Q: What does r2SCAN meta-GGA give for orthorhombic CoPPd (space group Pnma)?
A: The shear modulus is 78 GPa and the Young's modulus is 208 GPa.

Task: estimate the r2SCAN meta-GGA result for triclinic Bi2CoPb2Pd5Se4 (space group P1).
Answer: formation energy -0.36 eV per atom